Formula	Symmetry	Case	Method	Change of the net moment by a vacancy [μB]
K2 Se2 Zn1	#72	neutral zinc vacancy (V_Zn)	DFT-r2SCAN	0.00